When LT-ZrMo₂O₈ ((001) plane strained biaxially by +0.8%) is calculated with r2SCAN+D3(BJ)-ATM, the mean high-frequency relative permittivity is 3.436 and the long-wavelength refractive index n_∞ averaged over polarisation directions is 1.854.